Calculated properties

Task: estimate the MACE-MPA-0+D3(BJ) (machine-learned potential) result for XeF₂ in I4/mmm, #139 (at 8 gigapascals).
Answer: frequency of the lowest Γ-point optical mode (negative values denote imaginary frequencies) 203.1 cm^-1

Task: estimate the r²SCAN result for Sc₂TiO in P6₃/mmc, #194.
Answer: D_calc 3.980 g/cm3, average nearest-neighbor distance ⟨dNN⟩ 2.450 Å, length of lattice vector a 3.129 Å, c-axis length 15.13 Å and Ti-site bond length averaged over the 12 nearest neighbours 3.079 Å

Q: What does HSE06 give for CdBe₂S₃ in Cc, #9?
A: The D_calc is 3.617 g/cm3, the average nearest-neighbor distance ⟨dNN⟩ is 2.167 Å, the length of lattice vector a is 6.322 Å, the b is 11.08 Å, the c-axis length is 6.242 Å and the lattice parameter β (conventional cell) is 107.9 degrees.

Task: estimate the PBEsol result for Y6MoO12 in R-3.
Answer: shear modulus (VRH average) 69.12 GPa, Young's modulus (Voigt–Reuss–Hill average) 180.3 GPa, elastic constant C11 241.1 GPa, elastic constant C12 123.2 GPa and elastic constant C13 97.00 GPa

Task: estimate the evGW@r2SCAN result for Cs₃SF in Pm-3m, #221 (remark: doubtful: the result may have an error that comes from the set-up or the analysis).
Answer: median photon energy of the optical transitions 9.411 eV

Q: What does r2SCAN+D3(BJ)-ATM give for Ca₆SO₂Cl₆ in P-31m, #162?
A: The electron effective mass is 0.84 m_e.

Task: estimate the optB88-vdW result for PbGeBr4 in C2/m (remark: doubtful: it includes the strain energy of another functional's geometry).
Answer: energy per atom referenced to the C2 structure 0.330 meV per atom

Task: estimate the r²SCAN result for Sc₂Pd₄ZnIn in C2/m, #12 (atomic ordering with C2/m symmetry).
Answer: D_calc 8.657 g/cm3, average nearest-neighbor distance ⟨dNN⟩ 2.740 Å, length of lattice vector a 7.925 Å, b 13.57 Å, c-axis length 7.940 Å and lattice parameter β (conventional cell) 110.3 degrees

Q: What does GW (G₀W₀@r2SCAN) give for InGaSSe in R3m, #160 (+1.6% isotropic strain within the (0001) plane)?
A: The calculated electronic band gap is 1.42 eV.

Task: estimate the r²SCAN result for HfTi₃CrC₅ in R3m, #160.
Answer: length of lattice vector a 3.079 Å, c-axis length 37.38 Å, D_calc 7.048 g/cm3 and average nearest-neighbor distance ⟨dNN⟩ 2.155 Å

Q: What does SevenNet-l3i5 (machine-learned potential) give for Ti6W5Al in Immm?
A: The frequency of the lowest Γ-point optical mode (negative values denote imaginary frequencies) is 64.58 cm^-1.

Q: What does r²SCAN give for Nb₅Mn in P4/mmm, #123?
A: The N(E) within ~0.2 eV of EF is 0.922 states/eV per atom.

Task: estimate the PBEsol+DMFT result for TaRu₃ in Pm-3m, #221.
Answer: largest persistent d-electron local moment in the paramagnet 0.130 μB, largest unscreened (instantaneous) d-shell local moment 1.549 μB and mass enhancement factor 1.196

Task: estimate the MACE-MPA-0 (machine-learned potential) result for NiPdZn₁₀ in Imm2, #44 (+0.75% [010] uniaxial strain).
Answer: ΔE vs. the undeformed cell 0.241 meV per atom and uniaxial stress (tension positive) 0.729 GPa

Task: estimate the LDA result for Sr₃PtAl₂InSn₂ in Amm2, #38.
Answer: N(E) within ~0.2 eV of EF 0.426 states/eV per atom

Task: estimate the SevenNet-0 (machine-learned potential) result for Lu3O in P63/mcm.
Answer: frequency of the lowest Γ-point optical mode (negative values denote imaginary frequencies) -248.7 cm^-1